First-principles data

Calculations on rocksalt tantalum carbide (Fm3̄m) (-1.5% (110) biaxial strain, out-of-plane dimension fixed) with GGA-PBEsol yield a D(E) averaged from about 0.2 eV below to about 0.2 eV above E_F of 0.298 states/eV per atom, a mean carrier speed at the Fermi energy of 9.777 10⁵ m/s, a strain energy E_s of 12.97 meV per atom and an average in-plane stress (tensile positive) of -13.25 GPa.
Calculations on Mg1 Se2 Te2 Zn3 (Cm) with HSE yield a calculated E_g of 1.9 eV.
Calculations on F5 Na1 O1 Rb2 Ti1 (I4mm) with r²SCAN yield a ρ_calc of 3.862 g cm⁻³, a mean nearest-neighbour distance of 2.146 angstrom, a lattice constant a of 5.979 angstrom, a lattice parameter c of 8.485 angstrom and a Rb–neighbour distance averaged over the 12 closest atoms of 3.000 angstrom.
With HSE, we obtain for B1 Hf1 In1 Ti2 (P4/mmm) a calculated E_g of 0.0 eV.
Calculations on La2 Ni1 Pt1 Zn4 (Amm2) with HSE12 yield a V/N of 20 Å^3/atom.
With GGA-PBEsol, we obtain for Co3 Nb2 Ni3 (C222) a D(E) averaged from about 0.4 eV below to about 0.4 eV above E_F of 1.028 states/eV per atom, a near-E_F spin polarization of -28.92 %, an isotropic shear modulus μ (Hill approximation) of 104.4 GPa, a Young's modulus (Voigt–Reuss–Hill average) of 273.1 GPa, a maximum zone-centre vibrational frequency of the computational cell of 262.4 cm-1 and a highest spin magnetic moment among all atomic sites of 0.909 μ_B.
With r²SCAN, we obtain for Nb2Cr3Mo (R-3m) (+0.5% biaxial strain in the (0001) plane) (remark: without LO-TO splitting) a highest Γ-point phonon frequency of 392 cm-1.
Calculations on Ga1 O1 P1 Sr1 (P3m1) with PBEsol+D3(BJ) yield a formation energy per atom of -1.6 eV per atom.
With GGA-PBEsol, we obtain for Ag1 Cd3 Ir2 (P4/mmm) a compression modulus of 149 GPa.
Calculations on V2PtS4Se2 (P3m1) (on the lattice of Sn2PtS4Se2) with r2SCAN+D3(BJ) yield a net magnetization of 0.2 μB per atom.
Calculations on Cd1 Mg1 Se1 Te1 (I2₁2₁2₁) with revPBE0 yield a calculated direct band gap of 2.864 eV.
Calculations on Li1 Zn9 (P4/mmm) with GGA-PBEsol yield a D(E) averaged from about 0.2 eV below to about 0.2 eV above E_F of 0.301 states/eV per atom.